band alignment in G0W0 (on r²SCAN's bands) run on Na4(BH4)3Br(100) surface in P2/c finished: E_vac − E_VBM (G0W0, lowest-energy surface) = 9.04 eV, depth of the G0W0 conduction band minimum below the vacuum level at the most stable surface = -0.10 eV
r²SCANh run on Sr7NiSn8O24 in P4mm finished: net magnetization = 0.0 μB per atom
r²SCAN+rVV10 run on Li2HoYTe4(01-12) surface in P-3m1 finished: surface energy γ = 0.6 J m⁻²
HSE06 run on Be3PON3 in Cmc21 finished: computed band gap Eg = 7.0 eV
r²SCAN+rVV10 run on SnNb2S6 in P-3m1 finished: computed band gap Eg = 0.0 eV
r²SCAN+rVV10 run on Ni2Cu2Zn3Ge in Pmmn finished: net magnetization = 0.0 μB per atom
r2SCAN run on C12A7(211) surface in I-4 finished: surface energy γ = 1.2 J m⁻²
r2SCAN run on PaVO5(210) surface in Pma2 finished: surface energy γ = 0.7 J m⁻²
r²SCAN+rVV10 run on lanthanum niobate in P2/c finished: density ρ = 6.00 g/cc, energy relative to competing phases = 5 meV atom⁻¹, E_coh per atom = 7.20 eV/atom; vs experiment: LaNbO4 (monoclinic, C2/c): density 5.906 g/cm³ (powder, X-ray density, XRD unit cell)
r2SCAN run on WPF5 in P-1 finished: computed band gap Eg = 0.7 eV
r2SCAN run on ZrNi4In in F-43m, interstitial carbon atom (C_i) finished: binding energy of an extra carbon atom to the host lattice = -2.06 eV, change in cell volume induced by one extra carbon atom = 9.4 Å3, total magnetic moment of the cell with one extra C atom relative to the pristine cell = 1.41 μB
r2SCAN run on CoBe4Al(111) surface in F-43m, spin-paired calculation (remark: may be polar) finished: surface energy γ = 2.5 J m⁻²
r²SCAN+rVV10 run on Ag2SiS3 in Cc, (110) surface (remark: may be polar) finished: surface energy γ = 0.5 J m⁻²
LDA run on La2Os3Rh in P63/mmc finished: mean atomic volume = 18 Å³ per atom
r²SCAN+rVV10 run on KRh14Te2 in P4/mmm finished: modulus of rigidity (G) = 70 GPa, E = 174 GPa
r2SCAN run on NaCa2Zn2Ga9 in Immm finished: density ρ = 5.40 g/cc, energy relative to competing phases = 58 meV atom⁻¹, E_coh per atom = 2.72 eV/atom, electronic density of states at the Fermi level N(EF) = 0.26 per eV per atom
r2SCAN run on KBaHfWO6 in F-43m finished: modulus of rigidity (G) = 113 GPa, E = 283 GPa
r2SCAN run on Li3GdN2 in Ia-3 finished: modulus of rigidity (G) = 42 GPa, E = 108 GPa
r2SCAN run on hafnium silicon selenide in P4/nmm finished: E_f = -1.1 eV/atom
r²SCAN+rVV10, against HSE06's band edges run on Sn3I4Br2 in Fdd2, tellurium-for-iodine substitution (Te_I) finished: EC − ED = 2.11 eV, dopant acceptor ionization energy EA − EV = 0.41 eV, deepest defect transition level, from the nearer of the VBM and CBM = 0.41 eV
LDA against the same mixture relaxed again run on Ta4N5 in I4/m, compare: mixture finished: E(compound) − E(competing-phase mixture) in DFT-LDA = -18 meV atom⁻¹
r2SCAN run on Tb4WGa12 in Im-3m (remark: 4f levels left out) finished: computed band gap Eg = 0.0 eV
r²SCAN+rVV10 run on bismuthyl nitrate in Aem2 finished: net magnetization = 0.0 μB per atom
r2SCAN run on Ce2Si3 in Imm2 finished: mean atomic volume = 24 Å³ per atom